{"compound": "amorphous HfAl2O5 network", "system": "one Ar atom, at one cell's lowest site, centred 0.64 Å from the nearest atom of the undisturbed glass, closest contact Ar to Al 2.63 Å", "method": "PBE0-D3(BJ) on r2SCAN+rVV10 geometries", "remark": "not checked against measurements; a learned potential made the glass; bonds of the glass change", "solution energy (relative to the free gas, negative if bound) [eV]": 1.17}
{"compound": "oxygen interstitial near the interface between orthorhombic Hf0.5Zr0.5O2(100) and amorphous Al2O3", "system": "0.6 Å into the orthorhombic Hf0.5Zr0.5O2 from interface 1, bonded to 1 Hf + 1 O + 1 Zr at charge 0, bonded to 2 Al + 1 Hf + 1 Zr at charge -2", "method": "HISS", "remark": "one site in one model; a metastable level in HSE06; the defect moves or rebonds away from this site; the same calculation in HSE06 missed its lab check", "(0/-1) charge transition level above the VBM of orthorhombic Hf0.5Zr0.5O2 [eV]": 3.64}
{"compound": "AlSb", "space_group": "F-43m", "system": "Ag on Al's site", "method": "r2SCAN+rVV10", "remark": "the spin is unsure", "no. of unpaired e⁻ (charge 0)": 2, "no. of unpaired e⁻ (charge -1)": 1, "no. of unpaired e⁻ (charge -2)": 0.0, "on-site magnetic moment of Ag in the 0 charge state, integrated over the PAW sphere [Bohr magnetons]": 0.16, "on-site magnetic moment of Ag in the -1 charge state, integrated over the PAW sphere [Bohr magnetons]": 0.09}
{"compound": "AlN", "system": "calcium substitutional on aluminum, charge 0, spin 1/2, about Cs symmetry, nucleus: Al with 4 N at 1.86 to 1.94 Å, 1.94 Å from the atom with the most spin", "method": "HSE", "remark": "the isotropic part lacks core polarization", "²⁷Al isotropic hyperfine coupling constant [MHz]": -21.6, "axial part b of the aluminum-27 hyperfine interaction (A∥ = A_iso + 2b) [MHz]": 0.93}
{"compound": "Si3Ge in the P-4m2 structure with 2.08% substitution of Ge by N (2.5×10²⁰ cm⁻³)", "system": "ordered alloy, periodic array of neutral dopants, at the undoped r2SCAN lattice, site symmetry m", "method": "r²SCAN", "remark": "not checked against measurements; another form is close in energy, and other methods may prefer it", "average relative change in lattice parameter for an unconstrained cell [%]": -0.175, "c-axis lattice strain upon cell relaxation [%]": -0.174, "fractional change in lattice spacing normal to c if the supercell were relaxed [%]": -0.175, "ratio of linear lattice strain to dopant concentration, ε/N [Å3]": -6.96, "calculated ΔEg from dopant-induced strain only [eV]": -0.012}
{"compound": "reaction Cu(P(CH3)3)(acac)* → Cu(CH3C(O)CHC(CH2)O)(P(CH3)3)* + H* on Al-terminated θ-CuAl2(001) precovered with 2.7 CH3CH(CH2)CH3 per nm²", "system": "1.83 nm² cell, acac: acetylacetonate", "method": "harmonic transition-state theory on optB88-vdW//rev-vdW-DF2", "remark": "the same calculation in rev-vdW-DF2 missed its lab check on clean surfaces' barriers; the surface itself rearranges; the layer rearranges into a higher form than its reference, and a lower one may exist; the search may have missed a lower arrangement of the layer; may be too fast, as any rise to the separated fragments isn't counted", "log10 of the unblocked reaction probability per gas-surface encounter at 300 °C (no blocking by the layer)": 0.0}
{"compound": "substitutional defect As_Se in an unsupported 1T-SnSe2 sheet one monolayer thick", "method": "HSE", "remark": "the defect holds the carrier little better than the perfect sheet does; the same atoms are lower as another defect; such values missed their lab check", "double donor level (2+/+) above Ev [eV]": -0.37, "double donor level (2+/+) below Ec [eV]": 1.89, "(+2/+1) charge transition level relative to the vacuum level [eV]": -6.95}
{"compound": "hydroxylated monoclinic ZrO2(001), with 7.5 bridging OH per nm²", "system": "surface O atom (bonded to H and 2 Zr, and to Hf of the adsorbate; 0.2 Å above the adsorbate-free surface's top heavy atom) beside the adsorbed product of the step O-Hf(NMe2)3* + H2O → O-Hf(NMe2)2(OH)* + HNMe2 (earlier: Hf(NMe2)4 binds at O-H and loses NMe2 as HNMe2), coverage 0.93 per nm²", "method": "PBEsol ΔSCF on r2SCAN+rVV10 geometries", "remark": "its lab check passed, but had no case like this; the product may have lower forms", "O 1s binding energy (referenced to the vacuum level of the adsorbate-free surface, calibrated to one measured line) [eV]": 536.91, "binding energy offset of the oxygen 1s photoemission peak from the substrate's own peak [eV]": 1.78}
{"compound": "subsurface interstitial H under the Rh(100) surface", "system": "the most weakly bound atom of an adsorbed layer of 10.4 H atoms/nm² (6 per cell), with the others left on the surface, most stable site up to 2.15 Å deep", "method": "rev-vdW-DF2", "height of H relative to the top atomic plane of the clean surface [Å]": -1.73, "shortest H–Rh distance [Å]": 1.86, "d(H–H) to the nearest other atom of the adlayer [Å]": 3.08, "Bader charge of the hydrogen atom [e]": -0.04}
{"compound": "elementary step SiH2I2* → SiHI2* + H* on CoSi(100) (Co/Si termination, CH2CHCH2 precoverage 3.4 nm⁻²)", "system": "1.17 nm² cell", "method": "rev-vdW-DF2", "remark": "the layer rearranges into a higher form than its reference, and a lower one may exist", "Si-H bond length in the transition state (breaking bond) [Å]": 2.17, "imaginary frequency of the transition state (magnitude, rigid slab) [cm-1]": 379, "total net Bader charge of the adsorbed species in the TS geometry [e]": -0.22, "ZPE correction to the forward barrier [eV]": -0.04}
{"compound": "In-Zn-O in the amorphous phase (In:Zn at. ratio 5:1)", "system": "O atom (bonded to 2 In and 2 Zn at 2.08 to 2.36 Å), defect-free, quenched sample 3", "method": "LAK on r2SCAN geometries", "remark": "such values missed their lab check; a learned potential made the glass", "electric quadrupole coupling constant C_Q of the O-17 nucleus [MHz]": -2.64}
{"compound": "o-HfO2", "space_group": "#29", "system": "zirconium substitutional on hafnium next to an oxygen interstitial, charge +1, spin 1/2, about C1 symmetry, nucleus: Zr with 8 O at 2.05 to 2.30 Å, part of the defect, 2.2 Å from the atom with the most spin", "method": "PBEsol on HSE06 geometries", "remark": "this charge is never the stable one; the isotropic part is numerically unsure by about 3 MHz; the electron may be partly the host's own; the isotropic part lacks core polarization", "a_iso(⁹¹Zr) [MHz]": 4.66}
{"compound": "an antiparallel bilayer of CdI2-type ZnBr2 on SnS2 with its upper layer shifted 5/12 of the cell's long diagonal from AbC CbA stacking", "system": "sites lettered from the bottom, anions in capitals, strained to a common lattice, AbC AcB is at 1/3", "method": "r2SCAN+rVV10", "remark": "not checked against measurements", "total energy relative to the AbC AcB stacking [meV per unit cell]": 7.36, "van der Waals gap (distance between facing atomic planes) [Å]": 3.263, "dipole potential step (upper vacuum relative to lower vacuum) [mV]": 89.1}
{"compound": "SiH3N(CH3)2 adsorbed on Si-terminated tetragonal MoSi2(112) precovered with 4.0 PF3 per nm²", "system": "1.24 nm² cell", "method": "rev-vdW-DF2", "remark": "the surface itself rearranges; the layer rearranges into a lower form than its reference; an adsorbed state may be short-lived; the layer has a lower arrangement that the search missed; the search may have missed a lower arrangement of the layer", "C-N bond length of the adsorbed species [Å]": 1.46, "N-Si bond length of the adsorbed species [Å]": 1.70, "longest intra-adsorbate Si-H bond length [Å]": 1.58}
{"compound": "W substituting for Al at the Σ5 (210)[001] symmetric tilt grain boundary in CsCl-type NiAl", "system": "one solute atom per 0.73 nm²", "method": "GGA-PBEsol", "remark": "not checked against measurements", "Rice-Wang embrittlement energy per solute atom, signed negative for embrittlers and positive for cohesion enhancers, solute at its lowest-energy site on either fracture surface [eV]": 0.44}
{"compound": "the aqueous cleavage of the Si-O bond of Si(OH)3-OCH3 (a cluster model of deposited SiO2) by H3PO4", "system": "3 further explicit waters, etchant at 1 mol/L, associative path", "method": "ωB97M-V/SMD//B3LYP-D4", "remark": "this method missed its lab check", "ΔEel(separated reactants → reactant complex) [kJ/mol]": -57.0, "electronic energy of TS1 (Si–O bond formation) relative to the isolated reactants [kJ/mol]": -18.5, "ΔE_elec of the first intermediate (adduct) vs. separated reactants [kJ/mol]": -19.0, "TS2 electronic energy (H transfer, vs. free reactants) [kJ/mol]": -1.8, "ΔEel(separated reactants → adduct IM2) [kJ/mol]": -31.6, "electronic energy of the silicon–oxygen bond cleavage transition state (TS3) referenced to the infinitely separated reactants [kJ/mol]": -27.0}
{"compound": "Si", "system": "substitutional arsenic dopant next to a substitutional platinum dopant, net spin 1 μB at charge 0 and 2 μB at charge -1", "method": "HISS", "remark": "the spin is unsure", "ΔQ (0/-1) [amu^½ Å]": 1.56, "largest shift in atomic position between the relaxed 0 and -1 charge states [Å]": 0.09}
{"compound": "vacancy-compensated Mg-doped Hf0.5Zr0.5O2 (monoclinic, P21/c) with 6.25% Mg on cation sites and 3.12% vacancies on O sites", "system": "clamped to the polar phase's (111) plane at -2% biaxial strain, in its own lowest orientation, one quasi-random Hf15Zr15Mg2O62 cell", "method": "HSE06 on r2SCAN+rVV10 geometries", "remark": "not checked against measurements; the monoclinic phase is strongly distorted", "ΔE vs. polar Pca21 film [meV per formula unit]": -23.7}
{"compound": "clean (010) face of beta-Ga2O3", "system": "etch step *OH + *OH → *O + H2O(g) (H2O forming from OH and a neighbouring OH; once the site has reacted with 2 HF), 1.37 nm² cell", "method": "rev-vdW-DF2//r2SCAN+rVV10", "remark": "not checked against measurements; a higher saddle may lie on the way; the initial surface may have a lower form; the saddle covers only a later part of the step; the surface is metastable, as it has a lower form", "E_act [eV]": 1.63}
{"compound": "InGaZnO4 (amorphous, low density, 4.75 g/cm³)", "system": "Ga atom (bonded to 5 O; to 4 O without the defect; 3.71 Å from the defect) at an O vacancy with one H 4.1 Å away (charge +1; as H on metal; the missing O was bonded to 2 Ga and 1 Zn; the metals nearest to the vacant site are Zn at 2.0 Å, Ga at 2.5 Å, Ga at 3.3 Å, In at 3.6 Å and In at 3.7 Å)", "method": "LAK on r2SCAN geometries", "remark": "such values missed their lab check; a learned potential made the glass; includes a lasting rearrangement of the glass; the sign means little, as η is near 1", "⁷¹Ga QCC (C_Q) [MHz]": -20.9}
{"compound": "MoO2Cl2* + Al* → MoO2Cl* + AlCl* on Mo(110) (14.3 Al/nm² precoverage)", "system": "1.12 nm² cell", "method": "optB88-vdW//rev-vdW-DF2", "remark": "the same calculation in rev-vdW-DF2 missed its lab check on clean surfaces' barriers; it may split as it lands; the barrier may be too low, as DFT didn't follow the whole path", "activation energy relative to the separately adsorbed reactants [eV]": 0.51}
{"compound": "[Fe(C3H4N2)2(H2O)4]²⁺(aq)", "system": "octahedral, quintet, ligand bound by 2 ring N, protonated at ring N ×2; ligand, in any protonation state: pyrazole", "method": "B3LYP-D4/C-PCM with 12 explicit outer waters", "⟨r(Fe–N_ring)⟩ [Å]": 2.143, "average Fe–O distance to the coordinated water molecules [Å]": 2.199, "H-bond count with outer waters (solute as donor)": 9, "nHB accepted from outer-shell waters": 3}
{"compound": "fragmentation of an isolated ZrCl3(NiPr2) molecule into ZrCl3⁻ and NiPr2 upon electron attachment", "method": "ωB97M-V//ωB97X-D3(BJ)", "remark": "not checked against measurements; a ground state's spin is unsure", "reaction threshold energy from thermochemistry at 0 K [eV]": 2.52}
{"compound": "hydroxylated α-Al2O3(0001), with 15.3 bridging OH per nm²", "system": "band of the C-C stretch of CH2 bonded to C and Ru (mixed with the umbrella of CH3 bonded to C; scissor of CH2 bonded to C and Ru; the higher in wavenumber of 2 such; one mode per cell) at the reacting site after the step Ru(dmbd)(CO)3 → Ru(dmbd)(CO)2* + CO (dmbd = 2,3-dimethylbutadiene), 1.4 nm² cell", "method": "rev-vdW-DF2", "remark": "such values missed their lab check in r2SCAN+rVV10; the product may have lower forms", "wave number (harmonic) [cm-1]": 1313}